First-principles data

- a-HfO2 on a-SiO2, O atom (bonded to 1 Si at 1.64 Å and 2 Hf at 2.30 to 2.31 Å; 3.3 Å from the defect's centre; 0.9 Å into the amorphous HfO2 from the interface) at interstitial H (charge +1; 0.9 Å into the amorphous SiO2 from the interface) in a stack: HSE06 ΔSCF (remark: atoms' shifts narrowly missed their lab check; one small model of the interface) core-level O 1s binding-energy shift (relative to the mean line inside the amorphous HfO2 without the defect) 1.01 eV
- amorphous indium-zinc oxide (1:3 In:Zn), O atom (neighbours Zn at 1.90 Å (which has 3 O), Zn at 2.01 Å (4 O), Zn at 2.02 Å (4 O), Zn at 2.04 Å (4 O); 2.41 Å from the defect) at an O vacancy (charge +2; the missing O was bonded to 4 Zn; nearest metals Zn at 1.9 Å, Zn at 2.1 Å, Zn at 2.4 Å, Zn at 2.9 Å and Zn at 2.9 Å): r2SCAN ΔSCF (remark: not checked against measurements; a learned potential made the glass; without the cell's charged background, about 0.2 eV higher per unit of positive charge) core-level O 1s binding-energy shift (relative to its element's mean in the defect-free film) 0.34 eV